Compound  Method  Formation energy per atom [eV per atom]
L21 ScAg₂In  r2SCAN+rVV10  -0.34